TiZrHf$_2$N$_4$ [P2/m]
functional: optB88-vdW
D(E) averaged from about 0.2 eV below to about 0.2 eV above E$_F$: 0.370 states/eV per atom

MnIr [P4/mmm], +3% uniaxial strain along [110], other dimensions held
functional: LAK
D(E) averaged from about 0.2 eV below to about 0.2 eV above E$_F$: 0.728 states/eV per atom
average electron speed at the Fermi level: 5.235 10⁵ m/s
near-E$_F$ spin polarization: 29.37 %

MoW [Cmmm]
functional: RPBE
D(E) averaged from about 0.2 eV below to about 0.2 eV above E$_F$: 0.538 states/eV per atom

Hf3Zr2N5 [R-3m], +3% uniaxial strain along [010]
functional: DFT (LDA)
D(E) averaged from about 0.2 eV below to about 0.2 eV above E$_F$: 0.294 states/eV per atom
elastic strain energy: 12.32 meV/atom
uniaxial stress (+ tensile, − compressive): 11.33 GPa

SnPbO$_2$Te [I4mm]
functional: PBE+D3(BJ)
D(E) averaged from about 0.2 eV below to about 0.2 eV above E$_F$: 0.360 states/eV per atom

CoSrOTe [Cmcm]
functional: DFT-r2SCAN
D(E) averaged from about 0.2 eV below to about 0.2 eV above E$_F$: 0.398 states/eV per atom
maximum local spin moment: 0.629 μ_B

Pd$_6$LiNa [C2/m], +1% biaxial strain in the (001) plane
functional: DFT-PBEsol
D(E) averaged from about 0.2 eV below to about 0.2 eV above E$_F$: 1.136 states/eV per atom
elastic strain energy: 1.180 meV/atom
mean in-plane stress σ$_∥$ (positive = tensile): 1.425 GPa

Pb$_5$Si$_3$C$_2$ [Cm]
functional: r²SCAN+SOC
D(E) averaged from about 0.2 eV below to about 0.2 eV above E$_F$: 0.371 states/eV per atom